HSE06 hybrid DFT gives a (100) surface slab of Ti5Sn intermetallic (about 8 Å thick, with Hf for the outermost Ti) a density of states within about 0.2 eV of the Fermi level of 0.642 states/eV per atom. HSE06 hybrid DFT predicts that the (100) surface plane of TiNbMoCo intermetallic in Imm2 (9.6 Å film) has a density of states within about 0.2 eV of the Fermi level of 0.628 states/eV per atom.